DFT results

We ran PBEsol on HSE06 geometries on the Au interstitial in β-Si3N4 (charge -2, spin 1/2, about Cs symmetry, nucleus: Si with 5 N at 1.73 to 2.05 Å, 3.58 Å from the atom with the most spin) (remark: this charge is never the stable one; the isotropic part lacks core polarization) and found that its isotropic part of the ²⁹Si hyperfine tensor is -19.5 MHz and its ²⁹Si anisotropic HFCC A_aniso (A∥ = A_iso + 2A_aniso) is -2.64 MHz.
When substitutional Zn next to the C interstitial in diamond cubic Si (charge -1, spin 1/2, about C2v symmetry, nucleus: Si with 4 Si at 2.36 to 2.37 Å, 4.99 Å from the atom with the most spin, mean of 4 alike) is calculated with PBEsol on HSE06 geometries (remark: a lower, rearranged state exists; the isotropic part lacks core polarization), the isotropic part of the ²⁹Si hyperfine tensor is -13.3 MHz and the ²⁹Si anisotropic HFCC A_aniso (A∥ = A_iso + 2A_aniso) is -0.30 MHz.
When an O-for-C substitution next to the F interstitial in 4H-SiC [P63mc, #186] (4H polytype, charge 0, spin 1/2, on the quasi-cubic site of C, about Cs symmetry, nucleus: Si with 4 C at 1.87 to 1.89 Å, 2.73 Å from the atom with the most spin, mean of 2 alike) is calculated with r2SCAN on HSE06 geometries (remark: the isotropic part lacks core polarization), the isotropic part of the ²⁹Si hyperfine tensor is -6.84 MHz and the ²⁹Si anisotropic HFCC A_aniso (A∥ = A_iso + 2A_aniso) is -1.81 MHz.